Computed values

We ran HSE06 ΔSCF on r2SCAN+rVV10 geometries on an In atom (bonded to 3 Cl, and to 2 O of the surface) of intact adsorbed InCl3 on amorphous InGaZnO4 with 6.9 OH groups/nm² (at a coverage of 0.86/nm²) (remark: its lab check passed, but had no case like this; one small patch, and a learned potential made the glass; the surface is metastable, as it has a lower form; partly dissociated, with a bond stretched by over 18%; its calibration, in a metal, may not carry over; a bond of the surface opens) and found that its In 3d5/2 core-level binding energy (CLBE, from the surface's pre-adsorption vacuum level, aligned to one measured peak) is 450.41 eV. We ran HSE06 ΔSCF on r2SCAN+rVV10 geometries on a surface In atom (bonded to 5 O, and to S of the adsorbate; 1.6 Å below the adsorbate-free surface's top heavy atom) beside reacted EtSH (split into C2H5S (on In) and H (on O)) on hydroxylated bixbyite In2O3(111) surface with 3.4 bridging OH groups per nm² (at a coverage of 0.56/nm²) (remark: its lab check passed, but had no case like this; its calibration, in a metal, may not carry over; other products may be lower) and found that its In 3d5/2 core-level binding energy (CLBE, from the surface's pre-adsorption vacuum level, aligned to one measured peak) is 448.65 eV. When an In atom (in ClIn; bonded to Cl, and to 3 Rh of the surface) of reacted InCl3 (split into ClIn (on Rh) and 2 × Cl (on Rh)) on uncovered (111) face of rhodium (at a coverage of 1.01/nm²) is calculated with RPBE ΔSCF on r2SCAN+rVV10 geometries (remark: its lab check passed, but had no case like this; its calibration, in a metal, may not carry over; other products may be lower), the In 3d5/2 core-level binding energy (CLBE, Fermi-level reference, aligned to one measured peak) is 443.88 eV. We ran PBEsol ΔSCF on r2SCAN+rVV10 geometries on an In atom (bonded to 3 C, and to 3 Ru of the surface) of intact adsorbed InMe3 on Ru(0001) slab with an ordered (2×2) overlayer of O adatoms in threefold hcp positions (¼ monolayer) (at a coverage of 0.99/nm²) (remark: its lab check passed, but had no case like this; its calibration, in a metal, may not carry over; at best metastable, as a reacted form is lower) and found that its In 3d5/2 core-level binding energy (CLBE, Fermi-level reference, aligned to one measured peak) is 443.05 eV. We ran r2SCAN ΔSCF on r2SCAN+rVV10 geometries on a surface In atom (bonded to 3 As; 0.7 Å below the surface's top heavy atom; one of 6 alike) of bare InAs(110) (remark: its calibration, in a metal, may not carry over) and found that its In 3d5/2 core ionization energy (vacuum-level reference, calibrated using one measured peak) is 449.32 eV. We ran PBEsol ΔSCF on r2SCAN+rVV10 geometries on an In atom (bonded to 3 C, and to O of the surface) of intact adsorbed InMe3 on (101) face of alpha-cristobalite SiO2 with 2.4 O-bound trimethylsilyl groups and 2.4 OH groups per square nanometre (at a coverage of 0.61/nm²) (remark: its lab check passed, but had no case like this; one of several forms of this termination; its calibration, in a metal, may not carry over) and found that its In 3d5/2 core-level binding energy (CLBE, from the surface's pre-adsorption vacuum level, aligned to one measured peak) is 448.65 eV. When an In atom (bonded to 3 C, and to 3 Ir of the surface) of intact adsorbed InMe3 on Ir(111) slab with a p(2×2) array of O adatoms in threefold fcc positions (¼ monolayer) (at a coverage of 0.98/nm²) is calculated with RPBE ΔSCF on r2SCAN+rVV10 geometries (remark: its lab check passed, but had no case like this; its calibration, in a metal, may not carry over; at best metastable, as a reacted form is lower), the In 3d5/2 core-level binding energy (CLBE, Fermi-level reference, aligned to one measured peak) is 442.60 eV. We ran HSE06 ΔSCF on r2SCAN+rVV10 geometries on an In atom (in CH3In; bonded to C, and to N and Ga of the surface) of reacted InMe3 (split into CH3In (on Ga and N), CH3 (on N) and CH3 (on Ga)) on bare GaN(10-10) (coverage 1.01 per nm²) (remark: its lab check passed, but had no case like this; its calibration, in a metal, may not carry over; other products may be lower) and found that its In 3d5/2 core-level binding energy (CLBE, from the surface's pre-adsorption vacuum level, aligned to one measured peak) is 449.87 eV. When an In atom (in C2H6In; bonded to 2 C, and to 2 N of the surface) of reacted InMe3 (split into C2H6In (on N) and CH3 (on Si)) on non-crystalline Si3N4 functionalized with NH2 at 4.3 groups/nm² and NH at 4.3 groups/nm² (at a coverage of 0.86/nm²) is calculated with r2SCAN ΔSCF on r2SCAN+rVV10 geometries (remark: its lab check passed, but had no case like this; one small patch, and a learned potential made the glass; the surface is metastable, as it has a lower form; its calibration, in a metal, may not carry over; other products may be lower), the In 3d5/2 core-level binding energy (CLBE, from the surface's pre-adsorption vacuum level, aligned to one measured peak) is 449.05 eV. When an In atom (bonded to 3 C, and to O of the surface) of intact adsorbed InMe3 on amorphous Al2O3 with 7.2 OH groups/nm² (at a coverage of 0.90/nm²) is calculated with PBEsol ΔSCF on r2SCAN+rVV10 geometries (remark: its lab check passed, but had no case like this; one small patch, and a learned potential made the glass; the surface is metastable, as it has a lower form; its calibration, in a metal, may not carry over; at best metastable, as a reacted form is lower; a bond of the surface opens), the In 3d5/2 core-level binding energy (CLBE, from the surface's pre-adsorption vacuum level, aligned to one measured peak) is 448.46 eV. When InP(100)-(2×2), ending in P dimers with one H each is calculated with r2SCAN ΔSCF on r2SCAN+rVV10 geometries (remark: its lab check passed, but had no case like this; its calibration, in a metal, may not carry over), the vacuum-referenced In 3d5/2 XPS binding energy of the interior component at a depth of roughly 6 Å (calibrated to a single measured peak) is 448.95 eV. We ran PBEsol ΔSCF on r2SCAN+rVV10 geometries on an In atom (in C2H6In; bonded to 2 C, and to Si of the surface) of the adsorbed product of the step Si-H* + InMe3 → Si-InMe2* + CH4 on Si(100)-(2×1), with one H on each dimer atom (coverage 0.85 per nm²) (remark: its lab check passed, but had no case like this; its calibration, in a metal, may not carry over; the product may have lower forms) and found that its In 3d5/2 core-level binding energy (CLBE, from the surface's pre-adsorption vacuum level, aligned to one measured peak) is 449.23 eV. We ran PBEsol ΔSCF on r2SCAN+rVV10 geometries on an In atom (bonded to 3 C, and to O of the surface) of intact adsorbed InMe3 on TiN(111), with a full layer of O in the places of the next N, and H on one O in three (coverage 1.08 per nm²) (remark: its lab check passed, but had no case like this; an idealized termination; its calibration, in a metal, may not carry over; the hole is probably overscreened in this small cell) and found that its In 3d5/2 core-level binding energy (CLBE, Fermi-level reference, aligned to one measured peak) is 444.32 eV. We ran HSE06 ΔSCF on r2SCAN+rVV10 geometries on a surface In atom (bonded to 3 As; 0.7 Å below the surface's top heavy atom; one of 3 alike) of In0.5Ga0.5As(110) (clean surface) (remark: its lab check passed, but had no case like this; the alloy is an ordered stand-in; its calibration, in a metal, may not carry over) and found that its In 3d5/2 core ionization energy (vacuum-level reference, calibrated using one measured peak) is 449.34 eV. When an In atom (in C2H6In; bonded to 2 C, and to 2 F of the surface) of reacted InMe3 (split into C2H6In (on F) and CH3 (on Hf)) on fluorinated monoclinic HfO2(-111) surface (18.3 F/nm²) (at a coverage of 0.76/nm²) is calculated with HSE06 ΔSCF on r2SCAN+rVV10 geometries (remark: its lab check passed, but had no case like this; the surface is metastable, as it has a lower form; its calibration, in a metal, may not carry over; other products may be lower), the In 3d5/2 core-level binding energy (CLBE, from the surface's pre-adsorption vacuum level, aligned to one measured peak) is 452.20 eV. We ran r2SCAN ΔSCF on r2SCAN+rVV10 geometries on an In atom (bonded to 5 C) of gaseous (cyclopentadienyl)indium (InCp) (isolated, in vacuum) (remark: its lab check passed, but lacked some of these elements; its calibration, in a metal, may not carry over) and found that its In 3d5/2 core ionization energy (vacuum-level reference, calibrated using one measured peak) is 450.65 eV. We ran RPBE ΔSCF on r2SCAN+rVV10 geometries on an In atom (bonded to 3 C, and to 3 Cu of the surface) of intact adsorbed InMe3 on bare Cu(111) (coverage 1.14 per nm²) (remark: its lab check passed, but had no case like this; its calibration, in a metal, may not carry over; at best metastable, as a reacted form is lower) and found that its In 3d5/2 core-level binding energy (CLBE, Fermi-level reference, aligned to one measured peak) is 443.09 eV. We ran RPBE ΔSCF on r2SCAN+rVV10 geometries on an In atom (bonded to 2 C and Cl) of gaseous chlorodimethylindium (InMe2Cl) (isolated, in vacuum) (remark: its lab check passed, but lacked some of these elements; its calibration, in a metal, may not carry over) and found that its In 3d5/2 core ionization energy (vacuum-level reference, calibrated using one measured peak) is 451.33 eV. When an In atom (in C2H6In; bonded to 2 C, and to Ge of the surface) of reacted InMe3 (split into C2H6In (on Ge) and CH3 (on Ge)) on p(2×2) asymmetric-dimer reconstruction of clean Ge(100) (at a coverage of 0.78/nm²) is calculated with PBEsol ΔSCF on r2SCAN+rVV10 geometries (remark: its lab check passed, but had no case like this; its calibration, in a metal, may not carry over; other products may be lower), the In 3d5/2 core-level binding energy (CLBE, from the surface's pre-adsorption vacuum level, aligned to one measured peak) is 449.16 eV. We ran PBEsol ΔSCF on r2SCAN+rVV10 geometries on an In atom (bonded to 3 C, and to 2 Si of the surface) of intact adsorbed InMe3 on bare C54-TiSi2(001) (coverage 0.64 per nm²) (remark: its lab check passed, but had no case like this; the thin slab distorts; the surface is metastable, as it has a lower form; its calibration, in a metal, may not carry over; at best metastable, as a reacted form is lower) and found that its In 3d5/2 core-level binding energy (CLBE, Fermi-level reference, aligned to one measured peak) is 443.82 eV. When an In atom (bonded to 3 Br) of gaseous indium tribromide (InBr3) (isolated molecule) is calculated with RPBE ΔSCF on r2SCAN+rVV10 geometries (remark: its lab check passed, but lacked some of these elements; its calibration, in a metal, may not carry over), the In 3d5/2 core ionization energy (vacuum-level reference, calibrated using one measured peak) is 452.66 eV.